First-principles data

We ran r2SCAN+rVV10 on Pm-3m PrMg(110) on I4/mmm TaNi2(110) and found that its work of separation is 2.85 J/m², its shortest distance across is 2.55 Å and its contact potential is -1.38 eV.
When an iridium(001)/tetragonal zirconia-type zirconia(101) stack is calculated with r2SCAN+rVV10, the spacing is 1.56 Å.
When an indium arsenide/Al0.9375Ga0.0625As0.3125Sb0.6875 heterostructure (substrate: InAs(001)) is calculated with HSE06 + spin-orbit coupling, the electron barrier from the first layer into the second is 1.231 eV, the hole barrier from the first layer into the second is -0.132 eV, the theoretical first layer's gap is 0.300 eV and the theoretical second layer's gap is 1.398 eV.
When orthorhombic AlInN2(100) [wurtzite (11-20)] on anti-Ruddlesden-Popper Ca4P2O(110) is calculated with r2SCAN+rVV10, the work of separation is 1.44 J/m², the shortest distance across is 2.30 Å and the interface dipole is 2.12 eV.